DFT results

When Eu2Ni2Br (space group P-6m2) is calculated with r²SCAN, the magnetic moment per atom is 2.73 Bohr magnetons per atom.
We ran r²SCAN+rVV10 on orthorhombic Y₃InS (space group Pnma) and found that its magnetic moment per atom is 0.00 Bohr magnetons per atom.
When monoclinic Sr₄PaN₄ (space group C2/m) is calculated with r²SCAN+rVV10, the magnetic moment per atom is 0.00 Bohr magnetons per atom.
When tetragonal La₅GaGe₂ (space group I4/mcm) is calculated with r²SCAN, the magnetic moment per atom is 0.00 Bohr magnetons per atom.
When monoclinic K₂YNpS₄ (space group P2/m) is calculated with r²SCAN+rVV10, the magnetic moment per atom is 0.00 Bohr magnetons per atom.
We ran r²SCAN+U on InW2O2F6 (space group Cm) and found that its magnetic moment per atom is 0.27 Bohr magnetons per atom.
We ran r²SCAN+rVV10 on Cs6HfS4 (space group P63mc) and found that its magnetic moment per atom is 0.00 Bohr magnetons per atom.
When triclinic Ag₄CuF₇ (space group P1̄) is calculated with r²SCAN+U, the magnetic moment per atom is 0.00 Bohr magnetons per atom.
We ran r²SCAN+rVV10 on monoclinic KTlOsCl₆ (space group C2) and found that its magnetic moment per atom is 0.00 Bohr magnetons per atom.
We ran r²SCAN on rhombohedral K₆AgF₁₂ (space group R3̄) and found that its magnetic moment per atom is 0.05 Bohr magnetons per atom.
We ran r²SCAN+rVV10 on monoclinic Y₂OCl₂ (space group C2/m) and found that its magnetic moment per atom is 0.00 Bohr magnetons per atom.
When orthorhombic BiW₄O₁₂ (space group Fmmm) is calculated with r²SCAN+U, the magnetic moment per atom is 0.00 Bohr magnetons per atom.
We ran r²SCAN+rVV10 on monoclinic Rb₂PaSnTe₄ (space group P2/m) and found that its magnetic moment per atom is 0.00 Bohr magnetons per atom.
When Na2CdPaS4 (space group P2/m) is calculated with r²SCAN, the magnetic moment per atom is 0.00 Bohr magnetons per atom.
We ran r²SCAN on trigonal SrLa₂C (space group P3̄m1) and found that its magnetic moment per atom is 0.00 Bohr magnetons per atom.
When rhombohedral KTeF₆ (space group R3̄m) is calculated with r²SCAN, the magnetic moment per atom is 0.00 Bohr magnetons per atom.